{"compound": "short-circuited TiN(111)/Hf0.5Zr0.5O2(001)/TiN(111) capacitor with a polar Pca2_1 film and Ti-terminated electrodes", "system": "8 cation planes thick, ordered alloy, rock-salt TiN strained to fit the film, abrupt single-domain model, polarization counted from cubic fluorite, with Mo in place of the metal of the electrode's first plane at its top interface, polarized toward the top interface", "method": "spin-polarized r2SCAN+rVV10 on geometries relaxed without spin", "remark": "the same calculation in HSE06 missed its lab check", "electron barrier (interface that the polarization points away from) [eV]": 0.96, "electron barrier (interface that the polarization points toward) [eV]": 1.96, "hole barrier (interface that the polarization points away from) [eV]": 3.67, "hole barrier (interface that the polarization points toward) [eV]": 2.67}